Calculated properties

rev-vdW-DF2 predicts that the elementary step SiH2F2* → SiH2F* + F* on the Si-terminated ZrSi2(021) surface, axes c < a < b (remark: DFT didn't follow the whole path) has a length of the breaking Si-F bond in the transition state of 2.01 Å, a TS imaginary mode frequency with a frozen slab (absolute value) of 123 1/cm, a net atomic Bader charges summed over the adsorbate in the transition state of -0.71 e and an E_ZPE(TS) − E_ZPE(IS) of -0.06 eV.